First-principles data

According to DFT-r2SCAN, D022 MoNi3 [I4/mmm] has a wavenumber of the lowest-lying optical phonon at the Brillouin zone centre (negative if imaginary) of 195.3 cm-1.
At the DFT-r2SCAN level, MgPb2SSe2 [No. 44] shows a wavenumber of the lowest-lying optical phonon at the Brillouin zone centre (negative if imaginary) of -34.04 cm-1, an ε∞ (isotropic average) of 11.16 and a long-wavelength refractive index n∞ averaged over polarisation directions of 3.341.
According to DFT (LDA), Te2Se [No. 186] has a wavenumber of the lowest-lying optical phonon at the Brillouin zone centre (negative if imaginary) of 26.98 cm-1.
At the DFT-HSE06 level, WTa2Si6 [No. 21] shows a wavenumber of the lowest-lying optical phonon at the Brillouin zone centre (negative if imaginary) of 133.5 cm-1.
At the HSE06+D3 level, VMgCaI6 [No. 149] (-1% (0001) biaxial strain) shows a wavenumber of the lowest-lying optical phonon at the Brillouin zone centre (negative if imaginary) of 46.30 cm-1.
At the DFT-r2SCAN level, PbVZr [No. 139] (same cell size and shape as ZrVSb) shows a wavenumber of the lowest-lying optical phonon at the Brillouin zone centre (negative if imaginary) of 67.95 cm-1.
At the DFT-HSE06 level, chalcopyrite SnCdP2 [No. 122] (sheared by +6.75% between the [001] and [100] axes) shows a wavenumber of the lowest-lying optical phonon at the Brillouin zone centre (negative if imaginary) of 61.73 cm-1.
According to PET-OMat-S (machine-learned potential), TaAg3Se4 [No. 215] has a wavenumber of the lowest-lying optical phonon at the Brillouin zone centre (negative if imaginary) of 40.16 cm-1, an average lattice thermal conductivity at 300 K of 2.281 W m⁻¹ K⁻¹ and a lattice thermal conductivity (κxx + κyy + κzz)/3 at 300 K with one isotope per element of 2.293 W m⁻¹ K⁻¹.